Simulation summary

RPBE//rev-vdW-DF2 gives an adlayer of Al(CH$_{3}$) on the Al termination of Al$_{3}$Ta(110) (1.4 nm² cell) (remark: not checked against measurements) a mean formation energy per adsorbate (12.2 per nm², against Al(s), CH4(g) and H2(g)) of 1.27 eV.